Computed values

CNNbZr (R3m, no. 160) by LAK -> density of states within about 0.2 eV of the Fermi level 0.322 states/eV per atom, mean Fermi velocity 6.724 10⁵ m/s
CaPt5 (P6/mmm, no. 191), (11-20) biaxial strain, ε = -1% by r2SCAN -> density of states within about 0.2 eV of the Fermi level 0.520 states/eV per atom
CeHf3Si4 (Pm, no. 6) by r2SCAN (remark: doubtful) -> density of states within about 0.2 eV of the Fermi level 0.569 states/eV per atom
rock-salt SbSn, (001) biaxial strain, ε = +0.8% by LDA (VWN) -> density of states within about 0.2 eV of the Fermi level 0.465 states/eV per atom, mean Fermi velocity 13.28 10⁵ m/s
ordered Hf0.25Ti0.75Si0.5Ge0.5 (Pm, no. 6) by PBE -> density of states within about 0.2 eV of the Fermi level 0.295 states/eV per atom
CdI2-type PtSe2, biaxially strained by +2.4% in the (0001) plane, cell otherwise fixed by r2SCAN -> density of states within about 0.2 eV of the Fermi level 0.208 states/eV per atom
TaNbN (Cm), -0.8% uniaxial strain along [100] by PBE -> density of states within about 0.2 eV of the Fermi level 0.376 states/eV per atom, energy relative to the unstrained cell 0.931 meV/atom, uniaxial stress, positive in tension -2.691 GPa
TiWSi4 (F222), -1.6% biaxial strain in the (001) plane by PBEsol -> density of states within about 0.2 eV of the Fermi level 0.330 states/eV per atom, energy relative to the unstrained cell 8.071 meV/atom, mean in-plane stress, positive in tension -5.906 GPa
Ag2PdSn (Pm, no. 6), (001) biaxial strain, ε = +2% by r2SCAN -> density of states within about 0.2 eV of the Fermi level 0.358 states/eV per atom, energy relative to the unstrained cell 5.582 meV/atom, mean in-plane stress, positive in tension 2.638 GPa
AuB2C2Li (P-3m1, no. 164) by PBE -> density of states within about 0.2 eV of the Fermi level 0.253 states/eV per atom
B2CHgSn (Pmn21, no. 31) by r2SCAN -> density of states within about 0.2 eV of the Fermi level 0.240 states/eV per atom
rock-salt TaC (Fm-3m) by r2SCAN -> density of states within about 0.2 eV of the Fermi level 0.306 states/eV per atom, mean Fermi velocity 9.949 10⁵ m/s
Ag2InO5Sb (P4mm, no. 99) by r2SCAN -> density of states within about 0.2 eV of the Fermi level 0.481 states/eV per atom
Ni2Cu3 (C2/m), +2.4% biaxial strain in the (001) plane, other dimensions held by LDA (remark: doubtful) -> density of states within about 0.2 eV of the Fermi level 0.817 states/eV per atom
phi-AgIn2 by PBE (remark: doubtful: the k-mesh, or the interpolation on it, may be too coarse) -> density of states within about 0.2 eV of the Fermi level 0.416 states/eV per atom
CdI2-type Br2Fe (P-3m1, no. 164), +1% uniaxial deformation along [11-20] by r²SCAN+rVV10 -> density of states within about 0.2 eV of the Fermi level 0.827 states/eV per atom, mean Fermi velocity 1.554 10⁵ m/s, spin polarisation near the Fermi level -100 %, largest spin moment on one atom 3.579 μB; vs experiment: unstrained Br2Fe (hexagonal, P-3m1): ordered moment = 4.4 μB (for Fe, neutron diffraction)
ordered CdS0.25Te0.75 (Pm, no. 6) by PBE (remark: doubtful) -> density of states within about 0.2 eV of the Fermi level 0.021 states/eV per atom
WMoP3N (Cm) by PBEsol -> density of states within about 0.2 eV of the Fermi level 0.174 states/eV per atom
CoCuSi4 (R-3m), at 8 GPa by AM05 -> density of states within about 0.2 eV of the Fermi level 0.262 states/eV per atom
B2 CuPd (Pm-3m, no. 221) by PBE (remark: doubtful) -> density of states within about 0.2 eV of the Fermi level 0.715 states/eV per atom
Ge6Ti2W (C222, no. 21), (001) biaxial strain, ε = -1.5% by r²SCAN+rVV10 -> density of states within about 0.2 eV of the Fermi level 0.295 states/eV per atom
CNb (F-43m, no. 216), under 10 GPa by WC -> density of states within about 0.2 eV of the Fermi level 0.469 states/eV per atom, mean Fermi velocity 5.628 10⁵ m/s
MoO6Te (P4/mmm, no. 123), under 2.5 GPa by LDA -> density of states within about 0.2 eV of the Fermi level 0.140 states/eV per atom
LiSbZn (P4/nmm, no. 129) by PBE (remark: doubtful) -> density of states within about 0.2 eV of the Fermi level 0.077 states/eV per atom
CoRh (R-3m, no. 166), (0001) biaxial strain, ε = +3% by r2SCAN -> density of states within about 0.2 eV of the Fermi level 0.933 states/eV per atom, mean Fermi velocity 4.590 10⁵ m/s, spin polarisation near the Fermi level -57.64 %, largest spin moment on one atom 2.189 μB
S3Se3VZr2 (P3m1, no. 156) by PBE+D3(BJ) -> density of states within about 0.2 eV of the Fermi level 0.256 states/eV per atom, spin polarisation near the Fermi level 59.35 %, largest spin moment on one atom 1.151 μB
MnNbP2 (P-3m1), at 4.5 GPa by WC -> density of states within about 0.2 eV of the Fermi level 0.550 states/eV per atom, mean Fermi velocity 3.175 10⁵ m/s, spin polarisation near the Fermi level -9.13 %, largest spin moment on one atom 1.935 μB
PtPdSi (F-43m) by r2SCAN -> density of states within about 0.2 eV of the Fermi level 0.442 states/eV per atom, mean Fermi velocity 6.653 10⁵ m/s
NbO6Pb2Zr (P4/mmm, no. 123), biaxially strained by +2% in the (001) plane, cell otherwise fixed by PBEsol -> density of states within about 0.2 eV of the Fermi level 0.460 states/eV per atom, energy relative to the unstrained cell 13.65 meV/atom, mean in-plane stress, positive in tension 7.690 GPa
Al2CuNi2Ru (P-4m2, no. 115), under 20 GPa by PW91 -> density of states within about 0.2 eV of the Fermi level 0.734 states/eV per atom
L11 CuPt (R-3m) by PBEsol -> density of states within about 0.2 eV of the Fermi level 0.425 states/eV per atom, mean Fermi velocity 7.416 10⁵ m/s
InSe (F-43m) by r²SCAN+rVV10 -> density of states within about 0.2 eV of the Fermi level 0.586 states/eV per atom, mean Fermi velocity 4.876 10⁵ m/s